We ran MS0 on Rb2Cd2OSe2 in C2/m and found that its directionally averaged hole effective mass (harmonic mean) is 0.676 m0.
We ran r2SCAN+D3(BJ) on Li3Al2GaO6 in Cm (remark: doubtful) and found that its directionally averaged hole effective mass (harmonic mean) is 1.548 m0.